First-principles data

* Ti3NbV2(PO4)6 (R3): HSE maximum absolute site-projected moment within V spheres 2.34 μB, maximum absolute site-projected moment within Ti spheres 0.70 μB
* C14H15NO5 (P1): r2SCAN+rVV10 me* at 2° from b 1.9 m_0, electron effective mass me* at 7° from a 20 m_0
* SnAs2Te4 (Cmcm): r2SCAN+rVV10 Re εr at 633 nm wavelength -10, Im(ε) at 633 nm 41
* CuGaRhO4 (P4_122): r2SCAN+U formation energy -1.35 eV per atom
* Ba2MgAg3Zn4 (P-4m2): r²SCAN Re εr at 633 nm wavelength -14, Im(ε) at 633 nm 9.5
* SrCa2Ga (Cmcm): r²SCAN (remark: metallic, and in good metals electrons carry most of the heat) B/G 1.82, longitudinal wave speed cL 3.75 km s⁻¹, vt 2.11 km s⁻¹, Debye velocity 2.35 km s⁻¹, T_Debye 213 K, minimal lattice thermal conductivity (k_min) 0.41 W/m·K
* Ba2BiTcO6 (I4/m): r²SCAN electron effective mass in the ab plane 1.8 m_0, electron effective mass along the c axis 45 m_0
* CaCuGa4 (Cmcm): r²SCAN stiffness coefficient c11 131 GPa, stiffness coefficient c12 33.4 GPa, stiffness coefficient c13 56.3 GPa, stiffness coefficient c22 136 GPa, stiffness coefficient c23 28.4 GPa, stiffness coefficient c33 118 GPa